First-principles data

## RuAl (ruthenium monoaluminide) (space group Pm-3m, #221), molybdenum substituting for aluminum (Mo_Al)
RPBE results
remark: not checked against measurements
relative formation energy of Mo (most stable site = 0) under extreme Ru-rich conditions, at which a native defect forms at no energy cost: 0.00 eV
relative formation energy of Mo (most stable site = 0) under extreme Al-rich conditions, at which a native defect forms at no energy cost: 0.00 eV
formation energy above that of the most favorable Mo site, for chemical potentials at the middle of their allowed range: 0.00 eV